{"formula": "gaseous PF5", "case": "name: phosphorus pentafluoride", "xc": "binary-encounter-Bethe (BEB) theory on Hartree-Fock orbitals with an ωB97M-V threshold", "remark": "not checked against measurements; its ionization threshold is unsure", "total electron impact ionisation cross-section at 500 eV [Å²]": 4.39, "total electron impact ionisation cross-section at 1000 eV [Å²]": 2.84}
{"formula": "gaseous TeF6", "case": "name: tellurium hexafluoride", "xc": "binary-encounter-Bethe (BEB) theory on Hartree-Fock orbitals with an ωB97M-V threshold", "remark": "not checked against measurements; its ionization threshold is unsure", "total electron impact ionisation cross-section at 500 eV [Å²]": 5.40, "total electron impact ionisation cross-section at 1000 eV [Å²]": 3.48}